Simulation summary

Formula, System, Method, Remark, Result
a-SiO2 with a surface OH coverage of 4.1 per nm², "reaction O-H* + SiH2(NEt2)2 → O-SiH2(NEt2)* + HNEt2 (SiH2(NEt2)2 = bis(diethylamino)silane), 1.45 nm² cell, gas at 10 Pa", transition-state theory on r2SCAN+rVV10, this method missed its lab check on sticking probabilities; one patch of a glass that a learned potential made; the reference surface relaxed to a lower form; the slab has a lower form, "lg(r_net / s⁻¹) per site, competing pathways excluded, T = 150 °C 4.0; lg(r_net / s⁻¹) per site, competing pathways excluded, T = 250 °C 2.7; lg(r_net / s⁻¹) per site, competing pathways excluded, T = 350 °C 1.6; lg(r_net / s⁻¹) per site, competing pathways excluded, T = 450 °C 0.9"
amorphous Si3N4 with 4.3 NH2 and 4.3 NH per nm², "reaction [C6H5S]* + Mo(CO)6 → [C6H5S]Mo(CO)5* + CO at a full inhibitor layer of benzenethiol (bound by PhSH + NH2* → C6H5S* + NH3; 3.4 per nm²), less one molecule per cell,, 1.16 nm² cell, gas at 10 Pa", transition-state theory on r2SCAN+rVV10, "not checked against measurements; from a constrained structure, not a true saddle; its edge-sharing tetrahedra may be unusually reactive; one patch of a glass that a learned potential made; the slab has a lower form; with estimated vibrations", "lg(r_net / s⁻¹) per site, competing pathways excluded, T = 150 °C -22.1; lg(r_net / s⁻¹) per site, competing pathways excluded, T = 250 °C -18.0; lg(r_net / s⁻¹) per site, competing pathways excluded, T = 350 °C -15.2"
bare W(110), "reaction Mo(C6H6)2 → C12H11Mo* + H* (by C-H scission) at a full inhibitor layer of butanethiol (bound by BuSH → C4H9* + S* + ½ H2; 2.7 per nm²), 1.48 nm² cell, gas at 10 Pa", transition-state theory on rev-vdW-DF2//r2SCAN+rVV10, "not checked against measurements; a structure isn't fully relaxed; assumes that the H is carried off; from a constrained structure, not a true saddle; the inhibitors move aside, over an unknown barrier; the top may be a constrained point on the way into the layer; the true top may be higher; with estimated vibrations", "lg(r_net / s⁻¹) per site, competing pathways excluded, T = 150 °C -13.8; lg(r_net / s⁻¹) per site, competing pathways excluded, T = 250 °C -11.3; lg(r_net / s⁻¹) per site, competing pathways excluded, T = 350 °C -9.6"
pristine Cu(111), "reaction RuO4 → RuO3* + O* at a full inhibitor layer of acetylacetone (enol) (bound by Hacac → C5H7O2* + ½ H2; 2.7 per nm²), 1.48 nm² cell, gas at 10 Pa", transition-state theory on optB88-vdW//r2SCAN+rVV10, "not checked against measurements; the inhibitors move aside, over an unknown barrier; the product can fall back, so it assumes a further step that takes 1 s; with estimated vibrations", "lg(r_net / s⁻¹) per site, competing pathways excluded, T = 150 °C -7.0; lg(r_net / s⁻¹) per site, competing pathways excluded, T = 250 °C -5.5; lg(r_net / s⁻¹) per site, competing pathways excluded, T = 350 °C -4.5"
pristine TiN(100), "reaction MoOCl4 → MoOCl3* + Cl* at a full inhibitor layer of acetylacetone (enol) (bound by Hacac → C5H7O2* + ½ H2; 3.4 per nm²), less one molecule per cell,, 1.78 nm² cell, gas at 10 Pa", transition-state theory on rev-vdW-DF2//r2SCAN+rVV10, "not checked against measurements; from a constrained structure, not a true saddle; its electronic state is in doubt; the product can fall back, so it assumes a further step that takes 1 s; with estimated vibrations", "lg(r_net / s⁻¹) per site, competing pathways excluded, T = 250 °C -1.1; lg(r_net / s⁻¹) per site, competing pathways excluded, T = 400 °C -0.8; lg(r_net / s⁻¹) per site, competing pathways excluded, T = 550 °C -1.0"
pristine Ru(0001), "reaction Ru(chd)(CO)3 → Ru(chd)(CO)2* + CO* (Ru(chd)(CO)3 = tricarbonyl(1,3-cyclohexadiene)ruthenium) at a full inhibitor layer of bis(dimethylamino)dimethylsilane (bound by SiMe2(NMe2)2 → SiC6H17N2* + ½ H2; 1.9 per nm²), less one molecule per cell,, 1.57 nm² cell, gas at 10 Pa", transition-state theory on rev-vdW-DF2//r2SCAN+rVV10, "not checked against measurements; an unconfirmed saddle; the product can fall back, so it assumes a further step that takes 1 s; with estimated vibrations", "lg(r_net / s⁻¹) per site, competing pathways excluded, T = 150 °C 3.0; lg(r_net / s⁻¹) per site, competing pathways excluded, T = 250 °C 2.7; lg(r_net / s⁻¹) per site, competing pathways excluded, T = 350 °C 2.5"
a-HfO2 with a surface OH coverage of 6.7 per nm², "reaction MoO2Cl2 → MoO2Cl* + Cl* at a full inhibitor layer of butanethiol (bound by BuSH + OH* → C4H9S* + H2O; 3.3 per nm²), 1.19 nm² cell, gas at 10 Pa", transition-state theory on rev-vdW-DF2//r2SCAN+rVV10, "not checked against measurements; from a constrained structure, not a true saddle; one patch of a glass that a learned potential made; the product can fall back, so it assumes a further step that takes 1 s; with estimated vibrations", "lg(r_net / s⁻¹) per site, competing pathways excluded, T = 250 °C -9.7; lg(r_net / s⁻¹) per site, competing pathways excluded, T = 400 °C -10.6; lg(r_net / s⁻¹) per site, competing pathways excluded, T = 550 °C -11.1"
amorphous InGaZnO4 with 6.9 OH per nm², "reaction O-[C3H9Si]* + Hf(NMe2)4 → O-Hf(NMe2)3* + [C3H9Si]NMe2 (Hf(NMe2)4 = tetrakis(dimethylamido)hafnium) at a full inhibitor layer of (dimethylamino)trimethylsilane (bound by SiMe3(NMe2) + H* → SiC3H9* + C2H7N; 3.4 per nm²), 1.16 nm² cell, gas at 10 Pa", transition-state theory on r2SCAN+rVV10, "not checked against measurements; from a constrained structure, not a true saddle; one patch of a glass that a learned potential made; the slab has a lower form; with estimated vibrations", "lg(r_net / s⁻¹) per site, competing pathways excluded, T = 150 °C -30.8; lg(r_net / s⁻¹) per site, competing pathways excluded, T = 250 °C -26.0; lg(r_net / s⁻¹) per site, competing pathways excluded, T = 350 °C -22.7"